First-principles data

An ordered monolayer of the alcohol C8H18O (R-OH → RO* + ½ H2, R = octyl) on pristine (111) facet of Ag was studied in r2SCAN+rVV10 on rev-vdW-DF2 geometries (remark: not checked against measurements; a small difference, which magnifies errors), where its grafting energy per additional molecule between grafting densities of 3.97 and 4.63 nm⁻² (negative = favourable) equals -0.8 eV and its grafting energy per additional molecule between grafting densities of 4.63 and 5.56 nm⁻² (negative = favourable) equals -0.4 eV.